First-principles data

Crystal & Space group & Method & Remark & Formation enthalpy [eV atom⁻¹] \\
\hline
BaGeP2Se8 & No. 12 & AM05 & - & -0.35 \\
VCuAu2 & No. 119 & vdW-DF-cx & not the ground state; doubtful: it includes the strain energy of another functional's geometry & 0.10 \\
RbLuIn2I6 & R3 & PBEsol & - & -1.16 \\
Mn3Ge & No. 225 & r2SCAN & - & 0.07 \\